Calculations on P in an interstitial position in cristobalite-like GeSe2 (I-42d) with r²SCAN+rVV10 yield a P–Se nearest-neighbour bond length for charge +1 of 2.20 Å, a P–Se nearest-neighbour bond length for charge 0 of 2.15 Å and a P–Se nearest-neighbour bond length for charge -1 of 2.21 Å.